Computed values

Crystal  Space group  Case  Method  Remark  Result
galena (PbS)  -  substitutional Si impurity at the Pb site (SiPb), dopant-favourable growth limit, (Δμ_Si, Δμ_Pb) = (0, -0.06) eV with respect to the elements  r²SCAN+rVV10 with HSE06 band edges + a hydrogenic model with r²SCAN's band mass  not checked against measurements  formation energy with Fermi level at valence band top (charge +1) 0.83 eV; formation energy with Fermi level at valence band top (charge 0) 1.63 eV
stibnite Sb2S3  Pnma  Ge on S's site, on the 4c site with 3 Sb neighbours at a mean 2.75 Å, in the growth that favours it most, with chemical potentials relative to the elements of -0.14 eV for Ge and -0.53 eV for S  r²SCAN+rVV10 with HSE06 band edges  not checked against measurements  formation energy with Fermi level at valence band top (charge -2) 3.81 eV; formation energy with Fermi level in mid gap 1.26 eV
zircon-type HfO4Si  -  substitutional K impurity at the Si site (KSi), dopant-favourable growth limit, (Δμ_K, Δμ_Si) = (-2.91, -7.1) eV with respect to the elements  r²SCAN with HSE06 band edges + a polaron self-interaction correction  not converged with the cell's size; not checked against measurements  formation energy with Fermi level at valence band top (charge -2) 13.93 eV